Calculated properties

| Formula | Space group | System | Theory | Remark | Result |
|---|---|---|---|---|---|
| Ag8Ti5V | Cmmm | +2.4% biaxial strain in (001), no Poisson relaxation | PBEsol | not the ground state | calculated VBM–CBM gap 0.00 eV |
| C2N2Te | Cmce | external pressure of 3 GPa | HSE06+D3 | - | cell parameter a 9.031 Å; cell length b 6.803 Å; cell parameter along the c axis 12.24 Å; calculated density 3.173 g/cm3; average nearest-neighbor distance ⟨d_NN⟩ 1.338 Å; minimum distance from Te to its nearest neighbors 2.076 Å |